Relaxed structures from a DFT study of As on Ge's site at the perfect screw dislocation in Ge (Fd-3m)

They can include metastable forms and reference structures, such as a clean host or a free molecule. Learned potentials proposed many of the starting structures, and made any amorphous part.

The defect in the dipole's cell (AsGe575, charge -1), relaxed in r2SCAN:
576
Lattice="21.2816 -19.7002 2.0054 20.7081 19.7002 -2.014 0 0 16.0607" pbc="T T T"
Ge 30.171 10.256 -0.985
Ge 27.837 9.479 -0.757
Ge 13.866 6.903 -0.66
Ge 13.87 9.362 -0.728
Ge 16.188 10.202 -0.587
Ge 23.175 10.286 -0.558
Ge 16.187 12.662 -0.562
Ge 25.488 13.592 -0.601
Ge 18.554 6.136 -0.486
Ge 25.523 6.194 -0.544
Ge 20.868 6.981 -0.471
Ge 20.857 9.441 -0.52
Ge 23.167 12.747 -0.514
Ge 18.501 13.505 -0.479
Ge 18.587 3.678 -0.337
Ge 18.477 15.964 -0.349
Ge 20.782 16.821 -0.321
Ge 20.719 19.277 -0.07
Ge 14.19 -0.476 0.049
Ge 16.448 0.378 -0.032
Ge 40.815 0.401 -0.015
Ge 5.837 0.476 0.086
Ge 30.101 0.558 0.327
Ge 36.131 3.621 0.304
Ge 25.758 -3.662 0.41
Ge 14.115 -2.94 0.372
Ge 5.713 2.923 0.372
Ge 28.076 -2.813 0.555
As 33.867 2.634 0.563
Ge 8.046 3.671 0.627
Ge 11.836 -3.877 0.667
Ge 8.045 6.15 0.73
Ge 11.825 -6.296 0.751
Ge 30.459 -6.969 0.868
Ge 31.349 6.993 0.933
Ge 10.358 9.421 1.007
Ge 31.35 9.446 0.976
Ge 9.47 -6.985 1.093
Ge 10.359 6.953 1.089
Ge 32.774 -6.165 1.217
Ge 28.994 6.281 1.247
Ge 12.695 10.196 1.231
Ge 32.774 -3.685 1.313
Ge 26.676 10.291 1.301
Ge 7.066 -2.774 1.44
Ge 12.754 2.797 1.405
Ge 28.952 3.861 1.362
Ge 15.051 6.106 1.398
Ge 17.363 9.398 1.437
Ge 24.35 9.471 1.433
Ge 26.675 12.759 1.354
Ge 15.011 13.487 1.428
Ge 35.107 -2.94 1.543
Ge 22.041 6.166 1.546
Ge 17.372 6.939 1.493
Ge 24.356 7.011 1.472
Ge 19.68 10.242 1.486
Ge 19.67 12.7 1.524
Ge 21.984 13.545 1.518
Ge 4.75 -3.64 1.562
Ge 26.684 2.923 1.624
Ge 15.072 3.644 1.552
Ge 10.755 -0.569 1.673
Ge 19.76 2.854 1.707
Ge 22.064 3.706 1.69
Ge 21.951 16.003 1.655
Ge 34.978 -0.493 1.814
Ge 26.639 0.459 1.925
Ge 17.543 -0.455 2.037
Ge 24.382 -0.399 2.001
Ge 2.292 0.439 1.98
Ge 12.972 0.369 1.964
Ge 19.844 0.401 1.985
Ge 37.295 0.37 1.955
Ge 6.974 -0.34 2.115
Ge 20.045 -16.844 2.257
Ge 22.348 -15.986 2.286
Ge 22.239 -3.7 2.304
Ge 17.596 -2.912 2.277
Ge 24.545 -2.845 2.348
Ge 37.241 2.822 2.314
Ge 22.319 -13.527 2.428
Ge 19.955 -7.003 2.438
Ge 22.269 -6.157 2.448
Ge 15.289 -3.756 2.381
Ge 4.543 3.742 2.385
Ge 17.65 -12.773 2.474
Ge 24.634 -12.685 2.508
Ge 17.646 -10.308 2.528
Ge 24.633 -10.224 2.542
Ge 19.963 -9.463 2.48
Ge 15.301 -6.213 2.524
Ge 15.323 -13.611 2.565
Ge 26.955 -6.921 2.619
Ge 10.626 -2.894 2.613
Ge 12.98 -9.496 2.742
Ge 26.949 -9.379 2.683
Ge 12.989 -7.046 2.745
Ge 29.309 -3.647 2.69
Ge 32.395 3.755 2.659
Ge 29.292 -6.122 2.812
Ge 9.202 3.007 2.761
Ge 32.501 6.18 2.901
Ge 9.105 0.597 3.045
Ge 30.091 0.638 2.971
Ge 30.168 10.279 3.042
Ge 33.979 -7.05 3.223
Ge 8.3 -6.127 3.173
Ge 11.549 6.114 3.168
Ge 8.316 -3.654 3.286
Ge 31.62 -2.879 3.342
Ge 30.129 3.051 3.323
Ge 11.554 3.643 3.314
Ge 27.836 7.029 3.312
Ge 13.864 9.399 3.293
Ge 27.839 9.488 3.294
Ge 13.873 6.932 3.362
Ge 16.19 10.213 3.425
Ge 16.181 12.672 3.448
Ge 25.485 13.578 3.401
Ge 18.548 6.125 3.525
Ge 25.517 6.202 3.481
Ge 20.863 6.973 3.541
Ge 20.855 9.433 3.492
Ge 23.172 10.276 3.454
Ge 23.167 12.736 3.497
Ge 18.496 13.515 3.536
Ge 36.278 -3.753 3.556
Ge 3.547 -2.838 3.629
Ge 16.264 2.816 3.62
Ge 25.52 3.744 3.624
Ge 38.588 -2.911 3.676
Ge 23.223 2.892 3.727
Ge 18.576 3.666 3.674
Ge 18.471 15.976 3.666
Ge 20.778 16.825 3.697
Ge 38.533 -0.452 3.909
Ge 27.97 -0.331 3.883
Ge 33.955 0.41 3.938
Ge 3.381 -0.393 3.978
Ge 21.007 -0.423 4.025
Ge 16.311 0.37 3.99
Ge 23.289 0.437 3.997
Ge 40.835 0.401 3.972
Ge 20.696 19.279 3.971
Ge 13.992 -0.491 4.099
Ge 5.639 0.458 4.066
Ge 23.521 -16.808 4.267
Ge 18.852 -16.031 4.294
Ge 18.766 -3.732 4.302
Ge 21.071 -2.878 4.279
Ge 31.757 -0.556 4.291
Ge 21.146 -12.722 4.446
Ge 18.79 -6.19 4.439
Ge 25.746 -3.64 4.423
Ge 14.114 -2.939 4.386
Ge 5.714 2.921 4.387
Ge 36.029 3.643 4.385
Ge 18.83 -13.571 4.457
Ge 25.806 -13.502 4.519
Ge 21.139 -10.261 4.49
Ge 23.458 -9.418 4.534
Ge 16.476 -7.029 4.519
Ge 23.453 -6.955 4.482
Ge 28.061 -2.771 4.542
Ge 33.688 2.841 4.505
Ge 14.142 -12.789 4.637
Ge 16.475 -9.488 4.551
Ge 25.772 -6.108 4.579
Ge 11.781 -3.688 4.644
Ge 28.127 -12.686 4.693
Ge 14.161 -10.334 4.695
Ge 28.129 -10.229 4.707
Ge 7.993 3.859 4.682
Ge 11.781 -6.167 4.753
Ge 8.001 6.279 4.761
Ge 30.465 -6.983 4.888
Ge 31.325 7.012 4.95
Ge 30.457 -9.444 4.962
Ge 10.364 9.429 5.023
Ge 31.337 9.462 5.009
Ge 9.464 -6.96 5.125
Ge 10.356 6.968 5.097
Ge 32.82 -6.289 5.216
Ge 32.829 -3.867 5.286
Ge 29.02 6.167 5.28
Ge 12.693 10.212 5.275
Ge 26.653 10.321 5.318
Ge 7.077 -2.817 5.424
Ge 28.966 3.689 5.419
Ge 15.051 6.089 5.41
Ge 17.366 9.391 5.446
Ge 26.656 12.776 5.377
Ge 15.015 13.486 5.448
Ge 12.766 2.759 5.452
Ge 17.372 6.93 5.507
Ge 24.344 7.014 5.491
Ge 24.341 9.473 5.452
Ge 19.683 10.238 5.498
Ge 19.675 12.7 5.531
Ge 21.992 13.547 5.528
Ge 4.758 -3.662 5.563
Ge 35.107 -2.923 5.56
Ge 15.082 3.622 5.572
Ge 22.031 6.17 5.562
Ge 9.074 0.549 5.687
Ge 19.749 2.856 5.723
Ge 26.659 2.926 5.658
Ge 22.052 3.712 5.708
Ge 21.966 16.007 5.664
Ge 35.176 -0.453 5.856
Ge 26.822 0.476 5.91
Ge 17.537 -0.458 6.004
Ge 6.858 -0.39 5.98
Ge 24.509 -0.391 6.014
Ge 2.289 0.435 6.047
Ge 19.82 0.401 5.974
Ge 37.44 0.378 5.977
Ge 12.856 0.324 6.128
Ge 20.039 -16.845 6.264
Ge 22.347 -15.995 6.295
Ge 22.247 -3.691 6.323
Ge 17.588 -2.912 6.283
Ge 37.258 2.822 6.316
Ge 22.324 -13.535 6.441
Ge 15.284 -3.761 6.401
Ge 24.558 -2.838 6.375
Ge 4.541 3.739 6.395
Ge 17.652 -12.756 6.49
Ge 24.639 -12.692 6.523
Ge 17.648 -10.296 6.542
Ge 19.966 -9.455 6.499
Ge 19.959 -6.995 6.457
Ge 15.3 -6.217 6.53
Ge 22.275 -6.15 6.466
Ge 15.334 -13.598 6.594
Ge 24.631 -10.233 6.556
Ge 26.95 -6.951 6.626
Ge 9.204 2.873 6.627
Ge 12.972 -9.495 6.725
Ge 26.957 -9.417 6.691
Ge 12.979 -7.035 6.71
Ge 29.271 -3.659 6.674
Ge 32.49 3.64 6.689
Ge 29.273 -6.13 6.819
Ge 10.628 -3.023 6.777
Ge 31.724 -0.605 6.931
Ge 32.512 6.114 6.857
Ge 10.727 -0.613 7.062
Ge 30.157 10.28 7.065
Ge 8.277 -6.12 7.203
Ge 31.624 -3.017 7.213
Ge 11.528 6.107 7.176
Ge 33.975 -7.03 7.288
Ge 8.278 -3.654 7.339
Ge 11.513 3.634 7.297
Ge 27.823 7.041 7.283
Ge 13.871 9.36 7.299
Ge 27.827 9.492 7.282
Ge 30.184 2.892 7.405
Ge 13.866 6.902 7.369
Ge 16.191 10.196 7.434
Ge 25.486 13.593 7.432
Ge 18.554 6.136 7.545
Ge 25.513 6.199 7.492
Ge 20.857 9.441 7.512
Ge 23.173 10.286 7.475
Ge 16.192 12.653 7.452
Ge 23.166 12.748 7.518
Ge 18.504 13.503 7.547
Ge 36.278 -3.755 7.563
Ge 3.57 -2.842 7.634
Ge 16.282 2.825 7.649
Ge 20.868 6.981 7.563
Ge 38.584 -2.911 7.7
Ge 23.21 2.892 7.742
Ge 18.587 3.679 7.698
Ge 25.506 3.743 7.657
Ge 18.483 15.962 7.672
Ge 20.788 16.818 7.703
Ge 33.862 0.333 7.828
Ge 38.532 -0.457 7.974
Ge 3.525 -0.393 7.997
Ge 20.98 -0.424 8.016
Ge 27.853 -0.384 8.038
Ge 16.45 0.379 8
Ge 23.279 0.434 7.968
Ge 40.815 0.402 8.013
Ge 20.728 19.273 7.951
Ge 14.192 -0.475 8.081
Ge 5.842 0.471 8.114
Ge 23.515 -16.807 8.289
Ge 18.859 -16.023 8.306
Ge 18.756 -3.728 8.314
Ge 21.061 -2.878 8.291
Ge 30.07 0.559 8.317
Ge 25.751 -3.664 8.44
Ge 14.116 -2.938 8.403
Ge 5.717 2.919 8.398
Ge 36.065 3.619 8.397
Ge 18.836 -13.565 8.466
Ge 25.809 -13.503 8.542
Ge 21.15 -12.722 8.457
Ge 21.141 -10.263 8.503
Ge 23.458 -9.421 8.548
Ge 16.465 -7.032 8.535
Ge 23.451 -6.962 8.498
Ge 18.78 -6.188 8.453
Ge 33.746 2.758 8.543
Ge 14.139 -12.778 8.645
Ge 16.469 -9.492 8.567
Ge 25.771 -6.126 8.592
Ge 28.069 -2.815 8.586
Ge 14.142 -10.309 8.709
Ge 11.838 -3.876 8.699
Ge 8.049 3.67 8.655
Ge 28.122 -12.666 8.759
Ge 28.125 -10.212 8.752
Ge 11.824 -6.295 8.783
Ge 8.045 6.149 8.76
Ge 30.461 -6.972 8.897
Ge 31.352 6.964 8.945
Ge 30.461 -9.439 8.978
Ge 10.358 9.418 9.037
Ge 31.355 9.428 9.003
Ge 9.466 -6.967 9.141
Ge 10.359 6.951 9.119
Ge 32.776 -6.17 9.247
Ge 32.777 -3.691 9.343
Ge 28.994 6.281 9.271
Ge 12.695 10.19 9.26
Ge 26.671 10.295 9.339
Ge 12.752 2.798 9.436
Ge 28.994 3.861 9.368
Ge 15.05 6.106 9.428
Ge 26.671 12.764 9.391
Ge 15.021 13.456 9.446
Ge 7.066 -2.773 9.473
Ge 17.37 6.94 9.523
Ge 24.355 7.014 9.51
Ge 17.361 9.399 9.466
Ge 24.346 9.474 9.469
Ge 19.677 10.242 9.516
Ge 21.981 13.546 9.548
Ge 4.751 -3.639 9.595
Ge 35.115 -2.95 9.579
Ge 26.712 2.924 9.648
Ge 15.07 3.645 9.583
Ge 22.041 6.167 9.582
Ge 19.668 12.7 9.553
Ge 10.755 -0.568 9.705
Ge 19.758 2.856 9.747
Ge 22.061 3.707 9.735
Ge 21.95 16.003 9.686
Ge 34.995 -0.504 9.851
Ge 24.379 -0.398 10.034
Ge 2.299 0.438 10.005
Ge 12.971 0.37 9.995
Ge 19.843 0.401 10.02
Ge 37.31 0.368 9.987
Ge 26.637 0.458 9.957
Ge 17.542 -0.455 10.07
Ge 6.974 -0.341 10.149
Ge 20.038 -16.842 10.279
Ge 22.344 -15.986 10.311
Ge 22.237 -3.7 10.334
Ge 17.595 -2.913 10.309
Ge 37.264 2.819 10.345
Ge 15.287 -3.757 10.413
Ge 24.543 -2.845 10.379
Ge 4.547 3.741 10.41
Ge 22.319 -13.527 10.457
Ge 17.652 -12.769 10.502
Ge 24.634 -12.686 10.537
Ge 19.963 -9.462 10.511
Ge 19.954 -7.002 10.468
Ge 22.268 -6.157 10.479
Ge 15.33 -13.612 10.595
Ge 17.645 -10.307 10.556
Ge 24.633 -10.226 10.571
Ge 26.955 -6.923 10.649
Ge 15.3 -6.215 10.554
Ge 10.623 -2.894 10.643
Ge 26.949 -9.381 10.713
Ge 29.31 -3.653 10.718
Ge 32.562 3.622 10.731
Ge 12.982 -9.501 10.771
Ge 12.987 -7.05 10.776
Ge 29.292 -6.127 10.841
Ge 9.2 3.007 10.791
Ge 32.545 6.094 10.874
Ge 30.102 0.602 10.961
Ge 9.103 0.598 11.077
Ge 30.181 10.252 11.077
Ge 8.295 -6.12 11.215
Ge 11.548 6.114 11.199
Ge 33.98 -7.057 11.252
Ge 8.313 -3.648 11.327
Ge 30.208 3.008 11.293
Ge 11.551 3.643 11.345
Ge 27.852 7.017 11.348
Ge 13.862 9.397 11.324
Ge 27.845 9.478 11.323
Ge 31.624 -2.894 11.372
Ge 13.871 6.932 11.393
Ge 25.48 13.581 11.435
Ge 25.528 6.199 11.514
Ge 20.851 9.435 11.524
Ge 16.189 10.209 11.456
Ge 23.168 10.28 11.488
Ge 16.182 12.665 11.479
Ge 23.162 12.739 11.53
Ge 36.302 -3.796 11.566
Ge 18.544 6.129 11.558
Ge 20.86 6.976 11.573
Ge 18.496 13.512 11.567
Ge 38.598 -2.923 11.701
Ge 3.544 -2.836 11.66
Ge 16.259 2.816 11.652
Ge 18.569 3.669 11.708
Ge 25.56 3.741 11.659
Ge 18.473 15.972 11.699
Ge 20.777 16.824 11.728
Ge 23.249 2.893 11.76
Ge 38.559 -0.463 11.928
Ge 27.977 -0.339 11.906
Ge 3.38 -0.392 12.008
Ge 33.988 0.342 11.983
Ge 16.308 0.369 12.021
Ge 23.295 0.437 12.033
Ge 40.855 0.396 11.994
Ge 20.698 19.278 12.003
Ge 13.989 -0.492 12.13
Ge 21.01 -0.422 12.058
Ge 5.637 0.461 12.096
Ge 23.528 -16.808 12.289
Ge 18.868 -16.032 12.326
Ge 18.766 -3.733 12.333
Ge 21.072 -2.878 12.311
Ge 31.763 -0.572 12.311
Ge 14.112 -2.941 12.418
Ge 5.712 2.924 12.416
Ge 36.081 3.635 12.417
Ge 18.832 -13.571 12.485
Ge 25.807 -13.503 12.548
Ge 21.148 -12.722 12.476
Ge 21.141 -10.261 12.52
Ge 16.475 -7.033 12.549
Ge 23.454 -6.955 12.512
Ge 18.789 -6.191 12.47
Ge 25.747 -3.641 12.452
Ge 16.478 -9.493 12.582
Ge 23.46 -9.418 12.563
Ge 25.774 -6.109 12.61
Ge 28.063 -2.777 12.569
Ge 33.787 2.752 12.633
Ge 14.162 -12.794 12.658
Ge 28.127 -12.687 12.723
Ge 14.163 -10.337 12.727
Ge 28.128 -10.23 12.737
Ge 11.778 -3.69 12.674
Ge 7.991 3.859 12.712
Ge 11.779 -6.17 12.783
Ge 8 6.279 12.791
Ge 30.464 -6.988 12.918
Ge 30.456 -9.448 12.992
Ge 31.377 6.917 12.975
Ge 31.363 9.395 13.024
Ge 10.354 6.967 13.129
Ge 10.362 9.428 13.054
Ge 9.467 -6.976 13.155
Ge 32.819 -6.3 13.247
Ge 32.834 -3.882 13.316
Ge 29.05 6.142 13.307
Ge 12.691 10.21 13.307
Ge 26.658 10.315 13.346
Ge 15.048 6.09 13.441
Ge 26.656 12.771 13.404
Ge 7.069 -2.807 13.454
Ge 12.761 2.759 13.483
Ge 29.083 3.663 13.453
Ge 17.368 6.934 13.54
Ge 24.349 7.012 13.52
Ge 17.361 9.396 13.482
Ge 24.343 9.472 13.48
Ge 19.68 10.24 13.53
Ge 15.017 13.472 13.484
Ge 4.753 -3.658 13.596
Ge 35.138 -3.006 13.569
Ge 15.077 3.622 13.603
Ge 22.034 6.17 13.591
Ge 19.672 12.701 13.566
Ge 21.988 13.55 13.561
Ge 9.07 0.551 13.719
Ge 19.753 2.857 13.749
Ge 26.737 2.922 13.679
Ge 22.058 3.712 13.732
Ge 21.96 16.01 13.698
Ge 35.245 -0.57 13.837
Ge 26.849 0.472 13.945
Ge 17.537 -0.459 14.034
Ge 6.853 -0.383 14.014
Ge 24.526 -0.388 14.045
Ge 19.82 0.401 14.005
Ge 37.469 0.354 13.994
Ge 2.289 0.436 14.078
Ge 12.853 0.324 14.158
Ge 20.067 -16.851 14.284
Ge 22.364 -15.994 14.319
Ge 17.587 -2.913 14.314
Ge 37.324 2.807 14.32
Ge 15.283 -3.764 14.431
Ge 22.252 -3.689 14.353
Ge 24.564 -2.836 14.405
Ge 4.541 3.741 14.426
Ge 22.327 -13.534 14.47
Ge 17.657 -12.759 14.521
Ge 19.969 -9.454 14.529
Ge 19.962 -6.995 14.488
Ge 22.278 -6.149 14.496
Ge 15.34 -13.603 14.625
Ge 24.641 -12.69 14.552
Ge 17.652 -10.298 14.575
Ge 24.633 -10.232 14.586
Ge 15.3 -6.222 14.561
Ge 26.958 -9.416 14.721
Ge 12.977 -7.04 14.739
Ge 26.952 -6.95 14.657
Ge 29.278 -3.656 14.701
Ge 9.2 2.874 14.659
Ge 12.978 -9.501 14.756
Ge 29.275 -6.128 14.849
Ge 10.625 -3.023 14.806
Ge 32.559 3.591 14.804
Ge 32.546 6.084 14.943
Ge 31.741 -0.595 14.952
Ge 10.724 -0.613 15.092
Ge 8.277 -6.124 15.227
Ge 31.632 -3.009 15.239
Ge 11.528 6.108 15.207
Ge 33.973 -7.033 15.321
Ge 11.51 3.635 15.329
Ge 27.837 7.028 15.308
Ge 8.274 -3.655 15.362
Ge 30.232 2.896 15.518
Ge 36.283 -3.776 15.603
Ge 38.584 -2.917 15.733
Ge 3.565 -2.839 15.666
Ge 33.95 0.257 15.75
Ge 16.281 2.824 15.676
Ge 25.532 3.736 15.666
Ge 23.226 2.891 15.757
Ge 38.534 -0.463 16.011
Ge 3.52 -0.391 16.032
Ge 20.985 -0.423 16.044
Ge 23.286 0.434 15.995
Ge 27.88 -0.379 16.077
Ge 23.517 -16.806 16.321
Ge 18.904 -16.026 16.327
Ge 18.759 -3.727 16.344
Ge 21.065 -2.877 16.321
Ge 18.84 -13.569 16.498
Ge 21.153 -12.721 16.487
Ge 21.144 -10.262 16.534
Ge 23.453 -6.96 16.528
Ge 18.782 -6.186 16.483
Ge 25.808 -13.501 16.573
Ge 16.475 -9.49 16.599
Ge 23.46 -9.419 16.578
Ge 16.468 -7.031 16.566
Ge 25.773 -6.124 16.622
Ge 14.148 -12.769 16.675
Ge 14.148 -10.303 16.742
Ge 28.121 -12.665 16.79
Ge 28.125 -10.211 16.784
Ge 30.461 -9.436 17.009
